LAK ΔSCF on r2SCAN geometries run on reduced-density amorphous InGaZnO₄ (ρ = 5.53 g cm⁻³), In atom (neighbours O at 2.05, 2.07, 2.18, 2.19 and 2.23 Å; nearest metal In at 3.14 Å; 2.35 Å from the defect) at an O vacancy (charge +2; the missing O was bonded to 3 In; nearest metals In at 2.3 Å, In at 2.4 Å, In at 3.0 Å, Ga at 3.5 Å and In at 3.6 Å) (remark: not checked against measurements; a learned potential made the glass; includes a lasting rearrangement of the glass; without the cell's charged background, about 0.2 eV higher per unit of positive charge) finished: core-level In 3d binding-energy shift (relative to its element's mean in the defect-free film) = 0.09 eV
optB88-vdW on rev-vdW-DF2 geometries run on α-SiO₂(0001) (quartz) bearing 9.7 geminal Si-OH groups per nm², ordered monolayer of the aminosilane C10H17NSi (O-H* + R-SiMe2(NMe2) → O-SiMe2R* + HNMe2, R = phenyl), 3.25 molecules per nm², 2 per cell (remark: not checked against measurements; includes a rearrangement of the surface) finished: reaction energy per molecule (from the uncoated surface and the gas, negative if favourable) = -0.45 eV
HSE06 ΔSCF on r2SCAN+rVV10 geometries run on OH-terminated m-HfO₂(1̄11) (terminal OH: 2.3 nm⁻², bridging OH: 2.3 nm⁻²), Hf atom (in C9H24HfN3O3; bonded to 3 N, and to 2 O of the surface) of the adsorbed product of the step O-Hf(NEtMe)3* + O3 → O-Hf(NEtMe)2(NMeCHMe-OOOH)* (earlier: Hf(NEtMe)4 binds at O-H and loses NEtMe as HNEtMe), coverage 0.76 per nm² (remark: its lab check passed, but had no case like this; the product may have lower forms; less sure for a transition metal in a compound) finished: core-level Hf 4f7/2 binding-energy shift (relative to the substrate's own line) = -0.49 eV
RPBE ΔSCF on r2SCAN+rVV10 geometries run on Ru(0001)-p(2×2)-O (θ = 1/4, hcp sites), C atom (in C2H5; bonded to 3 H and C) of reacted RuCpEt(CO)2 (split into C7H5O2Ru (on Ru) and C2H5 (on Ru)), coverage 0.99 per nm² (remark: its lab check passed, but had no case like this; other products may be lower) finished: core-level C 1s binding energy (from the Fermi level, calibrated to one measured line) = 284.23 eV
DD-r2SCAN run on diamond cubic Si (No. 227), point defect Yᵢ, net spin 0 μB at charge +3 and 1 μB at charge +2 (remark: such barriers missed their lab check, and real ones can be far lower) finished: classical capture barrier from the configuration-coordinate curves (hole capture at charge +2) = 0.06 eV, Marcus capture barrier (hole capture at charge +2) = 0.07 eV
rev-vdW-DF2 run on the reaction MoO(acac)2* → MoO(acac)* + acac* on Mo(110), acac: acetylacetonate (remark: this method puts whole depositions too far uphill) finished: reaction energy (each species adsorbed separately) = -0.81 eV
r2SCAN+rVV10//rev-vdW-DF2 run on the reaction SiH3OC(CH3)(CHC(CH3)(O))* → SiH2OC(CH3)(CHC(CH3)(O))* + H* on Ir(211) (remark: the same calculation in rev-vdW-DF2 missed its lab check; a lower, chelated state may have been missed; it probably has a faster way to split; the saddle is mainly another motion than the bond's breaking) finished: activation barrier from the adsorbed reactant = 0.19 eV